Calculated properties

r2SCAN molecular dynamics predicts that the Te knock-on in Sb$_2$Te$_3$ (tetradymite structure, 6 bonded Sb neighbours, 140-atom simulation cell, 0 K, lattice from r2SCAN+rVV10, PKA velocity along [0.66 -1 0.34 -0.02], misaligned 48° from the nearest bond direction, straight-line closest approach 0.9 Å to the Te atom 4.2 Å downstream, single MD trajectory after a 15.7 eV recoil) has a time of the highest potential energy of 253.5 fs, a distance of the struck atom from its site (at the highest potential energy) of 3.18 Å, a closest Sb-Sb approach in the cell of 2.76 Å, a closest Sb-Te approach in the cell of 2.43 Å and a closest Te-Te approach in the cell of 2.26 Å.
r2SCAN molecular dynamics gives the B knock-on in BN (hexagonal BN structure, bonded to 3 N, 192-atom cell at 0 K, at r2SCAN+rVV10's lattice, kicked about 3° off [11-20], 33° from pointing at a bonded neighbour, on a line that passes 0.1 Å from the B atom 2.5 Å ahead, one trajectory after a recoil of 81 eV) a time of the highest potential energy of 24.4 fs, a distance of the struck atom from its site (at the highest potential energy) of 1.67 Å, a closest B-B approach in the cell of 1.04 Å, a closest B-N approach in the cell of 0.82 Å and a closest N-N approach in the cell of 1.34 Å.
r2SCAN molecular dynamics predicts that a recoiling Ga atom in GaSb in F-43m (bonded to 4 Sb, 144-atom cell at 0 K, kicked along [-1 0.15 0.55], 46° from pointing at a bonded neighbour, on a line that passes 1.2 Å from the Sb atom 4.9 Å ahead, one trajectory after a recoil of 24.8 eV) has a time of the highest potential energy of 246.4 fs, a distance of the struck atom from its site (at the highest potential energy) of 3.12 Å, a closest Ga-Ga approach in the cell of 2.12 Å, a closest Ga-Sb approach in the cell of 1.74 Å and a closest Sb-Sb approach in the cell of 2.47 Å.
r2SCAN molecular dynamics gives the Sb knock-on in AlSb in #216 (PKA coordinated by 4 Al, 144-atom supercell, 0 K, recoil direction [0.32 -0.48 1], 26° from the direction to a bonded neighbor, impact parameter 1.2 Å with the Al atom 2.4 Å ahead, single trajectory, PKA energy 14.3 eV) a time of the highest potential energy of 224.2 fs, a distance of the struck atom from its site (at the highest potential energy) of 3.56 Å, a closest Al-Al approach in the cell of 2.61 Å, a closest Al-Sb approach in the cell of 2.11 Å and a closest Sb-Sb approach in the cell of 2.54 Å.